First-principles data

Compound, System, Theory, Remark, Result
(2×1)-reconstructed Si(100) carrying one F on every dimer atom, "etch step F2(g) → F (on a further Si) + F (on its neighbour Ge and a further Si), with the surface's Ge-Si parted (the first reaction of F2 near the Si-Ge back bond of (*Ge)2SiF2; once the site has reacted with 1 F2; Ge in place of two of the site's Si neighbours), A = 1.18 nm² per surface cell", RPBE//r²SCAN+rVV10, r2SCAN+rVV10 missed its lab check on barriers; another bond may react more easily; the saddle may be that of another motion, "energy barrier from the adsorbed state 0.10 eV; TS energy relative to separated reactants 0.26 eV; barrier height for the reverse reaction 4.99 eV; effective activation energy E_a,eff (largest uphill climb from any state to a later one) 0.26 eV"
single-silanol-terminated (101) surface of α-cristobalite SiO2 with a hydroxyl density of 4.9 nm⁻², "etch step (*O)3Si(CF3) + HCl(g) → (*O)3SiCl + CHF3(g) (HCl replacing CF3), 1.63 nm² slab model", HSE06-D3(BJ)//r²SCAN+rVV10 with a CCSD(T) cluster correction, r2SCAN+rVV10 missed its lab check on barriers, activation energy E_a with respect to the adsorbed reactant state 2.95 eV; barrier height relative to the separated reactants 2.67 eV; reverse barrier height measured from the adsorbed product state 4.36 eV